## AgBa2SbO6 (space group I4/m), +2.4% uniaxial strain along [001]
GGA-PBEsol results
remark: doubtful: two programs disagree under PBEsol
orientationally averaged effective hole mass (harmonic average): 3.395 m_0

## Al5Ni4Rh (space group P3m1), at 2 GPa
AM05 results
density of states within about 0.2 eV of the Fermi energy: 0.585 states/eV per atom

## Hg3S2Se (space group P63mc), +1% biaxial strain in the (0001) plane
DFT-LDA results
average volume per atom: 26.2 Å³ per atom

## RhLi2Cs2O4 (space group Immm), +1% biaxial strain in the (001) plane
HSE results
calculated band gap: 1.80 eV

## Au9CuAg2 (space group C2/m), +1.5% biaxial strain in the (100) plane, other dimensions held
EAM (force field) results
E_strained − E_unstrained: 7.563 meV atom⁻¹
avg. in-plane stress (+ = tension): 4.675 GPa

## C8H10N2O6 (space group P1)
MS1 results
me*: 4.81 m_0

## MoW5Ta (space group Fmm2), -4.5% biaxial strain in the (001) plane
HSE results
average volume per atom: 15.2 Å³ per atom

## CdCr2C (space group Cm), spins parallel
HISS results
remark: doubtful: the cell isn't fully relaxed
density of states within about 0.4 eV of the Fermi energy: 0.236 states/eV per atom
spin polarization ratio near the Fermi energy: -18.12 %
largest local magnetic moment (spin contribution): 3.138 μB

## NaNbTe2 (space group P-6m2)
vdW-DF-cx results
average volume per atom: 25.7 Å³ per atom

## Al2CuAsSe2 (space group I-4m2), on the lattice of CuAl2PSe2
MS-B86bl results
calculated direct band gap: 1.134 eV

## Ti2SnSSe5 (space group P3m1)
HSE results
remark: doubtful: it includes the strain energy of another functional's geometry
E_f: -0.97 eV per atom

## Be2Si2P3As (space group C2)
r²SCAN results
me*: 0.34 m_0

## Rh3Co3Ti2 (space group R-3m)
GGA-PBEsol results
E_f: -0.42 eV per atom

## Y2NiPdSi (space group Imm2)
PET-OMat-S (machine-learned potential) results
K0: 101 GPa

## MgVN2 (space group R-3m), spins ferromagnetic
HSE results
net magnetization: 0.25 Bohr magnetons per atom

## strontium nickelate (SrNiO3) (space group P63mc)
WC results
me*: 1.63 m_0